Compound	Space group	System	Method	Remark	Result
NbWS₂Se₂	C2/m	sheet, 2-layer stack	rVV10	-	density of states N(E) averaged over approximately EF ± 0.2 eV 0.559 states/eV per atom
BaMg₂Ga₆	Immm	(100) facet, slab thickness = 8.6 Å	PBEsol	doubtful	density of states N(E) averaged over approximately EF ± 0.2 eV 0.372 states/eV per atom
AuIn2	Fm-3m	(311) surface, 11.8 Å film	PBEsol	-	density of states N(E) averaged over approximately EF ± 0.2 eV 0.454 states/eV per atom
IrCo₂Al	P4/mmm	-	PBEsol	-	density of states N(E) averaged over approximately EF ± 0.2 eV 1.273 states/eV per atom; mean magnitude of the group velocity on the Fermi surface 2.481 10⁵ m/s; shear modulus (VRH average) 139.4 GPa; Young's modulus (Voigt–Reuss–Hill average) 351.7 GPa; elastic modulus C11 489.4 GPa; elastic modulus C12 95.52 GPa
TaNbVW	-	(110) film, thickness ~11 Å, Ti replacing the outermost Nb atoms	HSE12s	-	density of states N(E) averaged over approximately EF ± 0.2 eV 1.100 states/eV per atom
MgTi₅N₆	C2/m	(010) facet, slab thickness = 13.4 Å	r2SCAN	-	density of states N(E) averaged over approximately EF ± 0.2 eV 0.365 states/eV per atom
Sr₂RhGa₆	P3̄m1	(101̄0) facet, slab thickness = 10.4 Å	PBEsol	-	density of states N(E) averaged over approximately EF ± 0.2 eV 0.469 states/eV per atom
Ca₂Au₂PSb	P3m1	-	r2SCAN	-	density of states N(E) averaged over approximately EF ± 0.2 eV 0.073 states/eV per atom
CaMg₄La₅	P4/mmm	(110) facet, slab thickness = 8.3 Å	HSE06	doubtful	density of states N(E) averaged over approximately EF ± 0.2 eV 0.862 states/eV per atom
YCuSi	P63/mmc	(11-20) surface, 6.1 Å film	PBEsol	-	density of states N(E) averaged over approximately EF ± 0.2 eV 0.875 states/eV per atom
Y3NiGa3Si2	P-62m	-	r2SCAN	-	density of states N(E) averaged over approximately EF ± 0.2 eV 0.455 states/eV per atom
Sr3NiAg	C2/m	-	WC	-	density of states N(E) averaged over approximately EF ± 0.2 eV 0.757 states/eV per atom
Fe₇Pt₆	R3̄m	(101̄1) facet, slab thickness = 12.2 Å	r2SCAN	-	density of states N(E) averaged over approximately EF ± 0.2 eV 0.625 states/eV per atom; electron spin polarization in an energy window around EF -56.55 %; maximum atom-resolved spin moment 3.297 μ_B
SrMgGaGe2	I-4m2	(100) surface, 6.5 Å film	rev-vdW-DF2	-	density of states N(E) averaged over approximately EF ± 0.2 eV 0.424 states/eV per atom
Pd	-	(311) facet, slab thickness = 3.5 Å	PBEsol	-	density of states N(E) averaged over approximately EF ± 0.2 eV 2.041 states/eV per atom
DyCuSi	P6₃/mmc	-	SCAN+rVV10	-	density of states N(E) averaged over approximately EF ± 0.2 eV 1.387 states/eV per atom; electron spin polarization in an energy window around EF -68.74 %; maximum atom-resolved spin moment 4.862 μ_B